DFT results

The reaction O-H* + O-HfCl3* → (O)2HfCl2* + HCl (later ligand exchange; following O-H* + HfCl4 → O-HfCl3* + HCl; the grafted Hf is bonded to one O and one OH of the surface) on amorphous HfO₂ with 6.7×10¹⁴ OH/cm² (lateral cell area of 1.19 nm²) was studied in rev-vdW-DF2//r2SCAN+rVV10 (remark: not checked against measurements; may be largely strain; one patch of a glass that a learned potential made), where its reaction energy to the separated products equals 1.05 eV, its ΔE(ads. products), pre-desorption reaction energy equals 0.65 eV and its energy cost of desorbing the gaseous product from the surface equals 0.40 eV.
Within r2SCAN+rVV10//rev-vdW-DF2, CH₃N(CH₂)CH₃(ads) → CH₃N(CH)CH₃(ads) + H(ads) on Al/Cu-terminated θ-CuAl₂(101) (remark: not checked against measurements) is found to have a reaction energy E_rxn, non-interacting separate adsorbates of 0.44 eV.
The reaction WF4* → WF3* + F* (further dissociation; following WF6 → WF5* + F* and then WF5* → WF4* + F*; the grafted W is bonded to five Co of the surface) on uncovered Co(0001) surface (lateral cell area of 0.84 nm²) was studied in RPBE//r2SCAN+rVV10 (remark: not checked against measurements), where its net energy change on reaction, ΔE equals 0.95 eV and its ΔE_r to the product at the lowest-energy site found equals 0.91 eV.
the elementary step PH₃* + * → PH₂* + H* on Mo₅Si₃(110) with Si termination was studied in optB88-vdW//rev-vdW-DF2 (remark: not checked against measurements), where its reaction energy E_rxn, non-interacting separate adsorbates equals -1.00 eV.
Within r2SCAN+rVV10//rev-vdW-DF2, the elementary reaction AlH₃Cl(ads) + ZrCl₃(ads) → ZrHCl₃(ads) + AlH₂Cl(ads) on the Al-terminated (110) surface of ZrAl₃ (D0_23) (remark: this method puts whole depositions too far uphill) is found to have a reaction energy E_rxn, non-interacting separate adsorbates of -0.95 eV.
the reaction Ti(N(CH3)2)3* → Ti(N(CH3)2)2* + N(CH3)2* on Si/Ti-terminated C54-TiSi2(131) (axes a < b < c) was studied in optB88-vdW//rev-vdW-DF2 (remark: this method puts whole depositions too far uphill), where its reaction energy E_rxn, non-interacting separate adsorbates equals -0.15 eV.
The etch step (*Si)3SiBr + HCl(g) → (*Si)2SiBrCl + *SiH (HCl breaking the Si-Si back bond) on H-Si(111) surface with each top Si atom singly terminated (1.15 nm² slab model) was studied in r2SCAN+rVV10 (remark: not checked against measurements; other bonds change too; the product probably lies well above its usual form), where its reaction energy ΔE_r (product relative to isolated reactants) equals 1.34 eV.
The reaction Al-O + H2 → Al-H + H-O of one molecule with one Al-O bond in amorphous LaAlO₃ network (at a representative 1.81 Å Al–O bond, with the attacked Al coordinated by 5 O, and the leaving O by 2 Al and 1 La at 114° and 125° to that bond) was studied in PBE0-D3(BJ) on r2SCAN+rVV10 geometries (remark: the same calculation in r2SCAN+rVV10 missed its lab check on reaction energies; a learned potential made the glass; other bonds change too; the search is unsure in glasses with a metal; the attacked bond doesn't fully break), where its energy of reaction from the separated gas molecule and glass, negative when energetically favored equals 1.38 eV.